According to DFT-LDA, a sheet of NiFePBr (remark: doubtful) has a work function of 4.86 eV.

According to PBE+rVV10L, a sheet of SnZrTe4 has a work function of 5.27 eV.

According to HSE06 hybrid DFT, a sheet of HfTe5 (remark: doubtful: the step to a band edge, which was taken from another method's bands, may not hold here) has a work function of 4.34 eV.

According to DFT (PBE), a sheet of TaMoSe4 (under an in-plane biaxial strain of -1.2%) has a work function of 5.52 eV.

At the HSE06 hybrid DFT level, a sheet of TiSSe (remark: doubtful: the step to a band edge, which was taken from another method's bands, may not hold here) shows a work function of 5.24 eV.

At the r2SCAN meta-GGA level, a sheet of MoVS4 shows a work function of 6.06 eV.

According to DFT (PBE), a sheet of Si (silicon) has a work function of 4.60 eV.

At the rSCAN level, a sheet of FeCoSeTe (remark: doubtful) shows a work function of 3.97 eV.

According to LDA+SOC, a sheet of GeSc2SeTe3 (under an in-plane biaxial strain of +1%) (remark: doubtful) has a work function of 4.94 eV.

According to DFT (PBEsol), a sheet of HfVS3Se (remark: doubtful) has a work function of 5.64 eV.

At the DFT (PBE) level, a sheet of NbSe2 shows a work function of 4.91 eV.

At the DFT (PBE) level, a sheet of ordered W0.5Mo0.5O3 (under an in-plane biaxial strain of +1.5%) (remark: doubtful) shows a work function of 7.89 eV.

At the DFT (PBEsol) level, a sheet of HfZrSn2Se8 (+3% biaxial strain in its plane) shows a work function of 6.00 eV.

At the DFT (PBEsol) level, a sheet of HfMoTe4 (under an in-plane biaxial strain of +1.6%) shows a work function of 5.23 eV.

At the DFT (PBEsol) level, a sheet of PdNb2Se6 (in the unit cell of PdNb2S6) shows a work function of 5.05 eV.

According to WC, a sheet of TiPtSe2Te2 (uniaxial ε = +4% along the shortest lattice translation) (remark: doubtful) has a work function of 4.41 eV.